Simulation summary

formula & space group & functional & remark & net magnetization [μ_B/atom] \\
\hline
Cu7 Ge1 Hf1 Mo3 O20 & No. 1 & HSE06 & the magnetic order is undecided & 0.2 \\
Ge2 S1 Se3 & No. 5 & r²SCAN+rVV10 & - & 0.0 \\